Calculated properties

- InGaZnO$_{4}$ in a low-density amorphous state at 5.24 g/cm³, O atom (bonded to 2 Ga; to 2 Ga and 1 Zn without the defect; 2.39 Å from the defect) at interstitial H (charge +1; as a hydroxyl; nearest metals Zn at 2.5 Å, In at 2.7 Å, Ga at 3.2 Å, Ga at 3.4 Å and Zn at 3.5 Å): r²SCAN (remark: not checked against measurements; a learned potential made the glass; without the cell's charged background, about 0.2 eV higher per unit of positive charge; with the core hole its sign may differ) initial-state O 1s binding-energy shift (relative to its element's mean in the defect-free film) -0.17 eV, initial-state O 1s binding-energy shift (relative to the same atom without the defect) -0.19 eV